amorphous 1:1:2 indium-gallium-zinc oxide, O atom (bonded to 4 Zn; 3.81 Å from the defect) at an O vacancy with one H 2.2 Å away (charge -1; as H on metal; the missing O was bonded to 2 Ga and 1 Zn; the metals nearest to the vacant site are Ga at 1.6 Å, Zn at 1.7 Å, Ga at 2.7 Å, Zn at 3.1 Å and Zn at 3.2 Å) by HSE06 on r2SCAN geometries (remark: such values missed their lab check; a learned potential made the glass; metals trap two of the electrons, and in HSE06 such forms are almost never as stable as charge +1; includes a lasting rearrangement of the glass) → NQCC C_Q for ¹⁷O -2.32 MHz
glassy InGaZnO$_4$, O atom (bonded to 1 In, 1 Ga and 2 Zn; 3.64 Å from the defect) at an O vacancy with one H 2.3 Å away (charge +1; as H on metal; the missing O was bonded to 1 In, 1 Ga and 2 Zn; the metals nearest to the vacant site are Ga at 2.0 Å, Zn at 2.2 Å, Zn at 2.4 Å, In at 3.0 Å and Ga at 3.1 Å) by LAK on r2SCAN geometries (remark: such values missed their lab check; a learned potential made the glass) → NQCC C_Q for ¹⁷O 3.03 MHz
amorphous Ga-Zn mixed oxide with a molar Ga-to-Zn ratio of 5:1, O atom (bonded to 2 Ga and 1 Zn; 3.83 Å from the defect) at interstitial H (charge -1; as H on metal; nearest metals Zn at 1.7 Å, Ga at 1.7 Å, Zn at 2.8 Å, Ga at 3.1 Å and Ga at 3.1 Å) by LAK on r2SCAN geometries (remark: such values missed their lab check; a learned potential made the glass; usually not the lowest form at this charge) → NQCC C_Q for ¹⁷O 5.46 MHz
amorphous Ga-Zn mixed oxide with a molar Ga-to-Zn ratio of 2:1, O atom (bonded to 2 Ga and 2 Zn; 2.47 Å from the defect) (the higher in coupling of 2 such) at an O vacancy with one H 2.5 Å away (charge -1; as H on metal; the missing O was bonded to 2 Ga and 2 Zn; the metals nearest to the vacant site are Zn at 1.6 Å, Ga at 2.1 Å, Ga at 2.2 Å, Zn at 2.4 Å and Ga at 3.6 Å) by LAK on r2SCAN geometries (remark: such values missed their lab check; a learned potential made the glass; metals trap two of the electrons) → NQCC C_Q for ¹⁷O -2.58 MHz
amorphous In-Zn oxide (In:Zn = 1:3), O atom (bonded to 2 In and 2 Zn; 2.75 Å from the defect) at an O vacancy with one H 3.4 Å away (charge -1; as H on metal; the missing O was bonded to 3 In and 1 Zn; the metals nearest to the vacant site are In at 1.7 Å, Zn at 2.0 Å, Zn at 2.2 Å, Zn at 2.7 Å and Zn at 3.0 Å) by LAK on r2SCAN geometries (remark: such values missed their lab check; a learned potential made the glass; it may ionize in a larger cell; metals trap two of the electrons, and in HSE06 such forms are almost never as stable as charge +1; the sign means little, as η is near 1) → NQCC C_Q for ¹⁷O 1.76 MHz
amorphous In-Ga mixed oxide with a molar In-to-Ga ratio of 1:1, O atom (bonded to 4 In; 2.52 Å from the defect) at an O vacancy holding one H (charge -1; as H on metal; the missing O was bonded to 4 In; nearest metals In at 2.0 Å, In at 2.1 Å, In at 2.3 Å, In at 2.4 Å and In at 3.8 Å) by LAK on r2SCAN geometries (remark: such values missed their lab check; a learned potential made the glass; it may ionize in a larger cell; metals trap two of the electrons, and in HSE06 such forms are almost never as stable as charge +1) → NQCC C_Q for ¹⁷O -3.06 MHz
amorphous In-Ga oxide (In:Ga = 2:1), O atom (bonded to 2 In and 2 Ga at 1.97 to 2.18 Å), defect-free, quenched sample 3 by HSE06 on r2SCAN geometries (remark: such values missed their lab check; a learned potential made the glass) → NQCC C_Q for ¹⁷O -2.16 MHz
amorphous In-Ga-Zn oxide (In:Ga:Zn = 3:1:1), O atom (bonded to 4 In; 2.58 Å from the defect) at an O vacancy holding one H (charge +1; as H on metal; the missing O was bonded to 2 In, 1 Ga and 1 Zn; nearest metals Ga at 1.7 Å, In at 2.2 Å, In at 2.3 Å, Zn at 2.7 Å and Ga at 3.2 Å) by LAK on r2SCAN geometries (remark: such values missed their lab check; a learned potential made the glass; includes a lasting rearrangement of the glass) → NQCC C_Q for ¹⁷O -2.84 MHz
amorphous Ga-Zn mixed oxide with a molar Ga-to-Zn ratio of 1:1, O atom (bonded to 1 Ga and 2 Zn; 3.14 Å from the defect) at an O vacancy holding two H (charge +2; as one H on metal and a hydroxyl; the missing O was bonded to 1 Ga and 2 Zn; nearest metals Ga at 1.7 Å, Zn at 2.1 Å, Zn at 2.1 Å, Zn at 2.9 Å and Zn at 3.8 Å) by LAK on r2SCAN geometries (remark: such values missed their lab check; a learned potential made the glass) → NQCC C_Q for ¹⁷O 3.45 MHz
amorphous 10:1:1 indium-gallium-zinc oxide, O atom (bonded to 2 In and 1 Ga at 1.87 to 2.51 Å), quenched structure 6, no defects by r2SCAN (remark: such values missed their lab check; a learned potential made the glass) → NQCC C_Q for ¹⁷O 4.17 MHz, asymmetry parameter of the nuclear quadrupole interaction 0.78
amorphous 5:1:6 indium-gallium-zinc oxide, O atom (bonded to 2 In and 2 Zn; 2.83 Å from the defect) at an O vacancy with one H 3.3 Å away (charge -1; as H on metal; the missing O was bonded to 2 In and 2 Zn; the metals nearest to the vacant site are In at 1.6 Å, Zn at 1.8 Å, Zn at 2.0 Å, Zn at 2.3 Å and Zn at 3.6 Å) by LAK on r2SCAN geometries (remark: such values missed their lab check; a learned potential made the glass; it may ionize in a larger cell; metals trap two of the electrons, and in HSE06 such forms are almost never as stable as charge +1) → NQCC C_Q for ¹⁷O -2.57 MHz
amorphous In-Zn oxide (In:Zn = 1:5), O atom (bonded to 4 Zn; 3.65 Å from the defect) at an O vacancy (charge +2; the missing O was bonded to 3 In and 1 Zn; nearest metals In at 2.3 Å, In at 2.4 Å, In at 2.7 Å, Zn at 2.8 Å and Zn at 3.2 Å) by HSE06 on r2SCAN geometries (remark: such values missed their lab check; a learned potential made the glass; the sign means little, as η is near 1) → NQCC C_Q for ¹⁷O -2.29 MHz
amorphous 3:1:2 indium-gallium-zinc oxide, O atom (bonded to 2 In and 2 Ga; 2.82 Å from the defect) at interstitial H (charge +1; as a hydroxyl; nearest metals In at 2.5 Å, Ga at 2.5 Å, In at 2.6 Å, In at 2.7 Å and Zn at 2.8 Å) by HSE06 on r2SCAN geometries (remark: such values missed their lab check; a learned potential made the glass) → NQCC C_Q for ¹⁷O -1.88 MHz
amorphous In-Ga mixed oxide with a molar In-to-Ga ratio of 1:5, O atom (bonded to 3 Ga; 2.52 Å from the defect) at an O vacancy (charge +2; the missing O was bonded to 3 Ga; nearest metals Ga at 2.0 Å, Ga at 2.0 Å, Ga at 2.3 Å, Ga at 2.8 Å and Ga at 3.0 Å) by HSE06 on r2SCAN geometries (remark: such values missed their lab check; a learned potential made the glass) → NQCC C_Q for ¹⁷O 5.99 MHz
amorphous 2:1:3 indium-gallium-zinc oxide, O atom (bonded to 2 Ga and 2 Zn; 2.29 Å from the defect) at an O vacancy (charge +2; the missing O was bonded to 2 Ga and 2 Zn; nearest metals Ga at 2.1 Å, Zn at 2.2 Å, Zn at 2.4 Å, Ga at 2.4 Å and Zn at 3.2 Å) by r2SCAN (remark: such values missed their lab check; a learned potential made the glass) → NQCC C_Q for ¹⁷O -3.32 MHz, asymmetry parameter of the nuclear quadrupole interaction 0.39
amorphous In-Zn mixed oxide with a molar In-to-Zn ratio of 5:1, O atom (bonded to 4 In at 2.07 to 2.22 Å), quenched structure 7, no defects by r2SCAN (remark: such values missed their lab check; a learned potential made the glass; the sign means little, as η is near 1) → NQCC C_Q for ¹⁷O 2.46 MHz, asymmetry parameter of the nuclear quadrupole interaction 0.98
amorphous Ga-Zn oxide (Ga:Zn = 1:2), O atom (bonded to 4 Zn; 2.99 Å from the defect) at an O vacancy holding two H (charge 0; as two H on metals; the missing O was bonded to 1 Ga and 3 Zn; nearest metals Ga at 1.8 Å, Zn at 2.1 Å, Zn at 2.2 Å, Zn at 3.1 Å and Zn at 3.2 Å) by LAK on r2SCAN geometries (remark: such values missed their lab check; a learned potential made the glass; includes a lasting rearrangement of the glass) → NQCC C_Q for ¹⁷O 1.18 MHz
amorphous In-Ga-Zn oxide (In:Ga:Zn = 1:3:6), O atom (bonded to 1 Ga and 2 Zn; 3.04 Å from the defect) at interstitial H (charge -1; as a hydroxyl; nearest metals Ga at 2.5 Å, Zn at 2.5 Å, In at 3.0 Å, In at 3.0 Å and Ga at 3.0 Å) by LAK on r2SCAN geometries (remark: such values missed their lab check; a learned potential made the glass; it may ionize in a larger cell; metals trap two of the electrons, and in HSE06 such forms are almost never as stable as charge +1) → NQCC C_Q for ¹⁷O 3.58 MHz
amorphous In-Ga mixed oxide with a molar In-to-Ga ratio of 3:1, O atom (bonded to 3 In and 1 Ga; 3.86 Å from the defect) at an O vacancy (charge +2; the missing O was bonded to 2 In and 1 Ga; nearest metals Ga at 2.1 Å, In at 2.5 Å, In at 2.7 Å, In at 3.1 Å and In at 3.2 Å) by HSE06 on r2SCAN geometries (remark: such values missed their lab check; a learned potential made the glass; the sign means little, as η is near 1) → NQCC C_Q for ¹⁷O 2.68 MHz
amorphous In-Zn mixed oxide with a molar In-to-Zn ratio of 2:1, O atom (bonded to 3 In and 1 Zn; 3.68 Å from the defect) at an O vacancy holding one H (charge +1; as H on metal; the missing O was bonded to 4 In; nearest metals In at 2.1 Å, In at 2.2 Å, In at 2.4 Å, In at 2.8 Å and Zn at 3.7 Å) by r2SCAN (remark: such values missed their lab check; a learned potential made the glass; the structure isn't a minimum in HSE06) → NQCC C_Q for ¹⁷O 1.16 MHz, asymmetry parameter of the nuclear quadrupole interaction 0.37
amorphous 1:4:1 indium-gallium-zinc oxide, O atom (bonded to 2 Ga and 1 Zn; to 3 Ga and 1 Zn without the defect; 2.78 Å from the defect) at an O vacancy holding one H (charge -1; as H on metal; the missing O was bonded to 1 In and 3 Ga; nearest metals Ga at 1.8 Å, Ga at 2.0 Å, In at 2.5 Å, Ga at 2.5 Å and Ga at 3.1 Å) by r2SCAN (remark: such values missed their lab check; a learned potential made the glass; metals trap two of the electrons, and in HSE06 such forms are almost never as stable as charge +1) → NQCC C_Q for ¹⁷O 4.23 MHz, asymmetry parameter of the nuclear quadrupole interaction 0.65
glassy Ga$_2$O$_3$, O atom (bonded to 3 Ga; 2.70 Å from the defect) (the higher in coupling of 2 such) at interstitial H (charge -1; as H on metal; nearest metals Ga at 1.6 Å, Ga at 2.0 Å, Ga at 2.7 Å, Ga at 2.9 Å and Ga at 2.9 Å) by HSE06 on r2SCAN geometries (remark: such values missed their lab check; a learned potential made the glass; usually not the lowest form at this charge) → NQCC C_Q for ¹⁷O 5.81 MHz
amorphous In-Zn oxide (In:Zn = 1:2), O atom (bonded to 4 Zn at 1.90 to 2.00 Å), defect-free, quenched sample 7 by HSE06 on r2SCAN geometries (remark: such values missed their lab check; a learned potential made the glass; the sign means little, as η is near 1) → NQCC C_Q for ¹⁷O -1.46 MHz
amorphous Ga-Zn mixed oxide with a molar Ga-to-Zn ratio of 1:5, O atom (bonded to 1 Ga and 2 Zn; 3.76 Å from the defect) at an O vacancy (charge +2; the missing O was bonded to 4 Zn; nearest metals Zn at 1.9 Å, Zn at 2.0 Å, Zn at 2.3 Å, Zn at 2.4 Å and Ga at 2.9 Å) by r2SCAN (remark: such values missed their lab check; a learned potential made the glass) → NQCC C_Q for ¹⁷O 3.68 MHz, asymmetry parameter of the nuclear quadrupole interaction 0.07